GGA-PBE gives HfSnO4 (space group P21/m) (P21/m order with 60% unlike pairs) (remark: doubtful: it includes the strain energy of another functional's geometry) an energy relative to the P21/m ordering with 40% unlike pairs of 9.188 meV atom⁻¹.